{"compound": "Pd5Ni2 intermetallic", "space_group": "I4/mmm, No. 139", "method": "r2SCAN", "net spin moment [μB per atom]": 0.46}
{"compound": "Ni3In", "space_group": "P63/mmc", "method": "TPSS", "net spin moment [μB per atom]": 0.15}
{"compound": "PuRu intermetallic", "space_group": "Pm-3m, No. 221", "system": "(110) facet, 9.4 Å thick film", "method": "LDA", "remark": "doubtful", "net spin moment [μB per atom]": 2.18}
{"compound": "Ca3FeN3", "space_group": "Cmcm", "system": "(001) surface, 7.4 Å film", "method": "HISS", "net spin moment [μB per atom]": 0.43}
{"compound": "Li3OsO4", "space_group": "C2/m", "system": "(010) surface, 7.2 Å film", "method": "PBEsol", "remark": "not the ground state", "net spin moment [μB per atom]": 0.14}
{"compound": "Fe3Pt2Pd", "space_group": "P4/mmm", "method": "PBEsol", "net spin moment [μB per atom]": 1.62}
{"compound": "Fe2PtNi intermetallic", "space_group": "R-3m, No. 166", "system": "(11-20) facet, 7.8 Å thick film", "method": "HSE12s", "net spin moment [μB per atom]": 1.98}
{"compound": "VRb2F2Br4(100) surface", "space_group": "I4/mmm, No. 139", "system": "11.2 Å thick film", "method": "PBEsol", "net spin moment [μB per atom]": 0.11}